Calculated properties

| Compound | Case | Functional | Remark | Result |
|---|---|---|---|---|
| SiO$_2$(101) surface (α-cristobalite) bearing 4.9 OH/nm² as single silanols | reaction O-SiCl3* + H2O → O-SiCl2(OH)* + HCl (co-reactant's ligand exchange; following O-H* + SiCl4 → O-SiCl3* + HCl; the grafted Si is bonded to one O of the surface), 1.63 nm² slab cell | HSE06-D3(BJ)//r2SCAN+rVV10 | r2SCAN+rVV10 missed its lab check on barriers; a higher saddle may lie on the way | forward reaction barrier from the adsorbed state 0.80 eV; saddle-point energy relative to the separated reactants 0.07 eV; reverse barrier from the adsorbed products 0.87 eV |
| otherwise H-saturated Si(110) | reaction Ge2H6(g) → GeH3* + GeH3* (dissociative adsorption) at two bonded surface atoms (bare Si and bare Si), 1.25 nm² slab cell | RPBE//r2SCAN+rVV10 | r2SCAN+rVV10 missed its lab check on barriers | forward reaction barrier from the adsorbed state 0.44 eV; saddle-point energy relative to the separated reactants 0.58 eV; effective energy barrier (largest climb from any state to any later state on the path) 0.58 eV |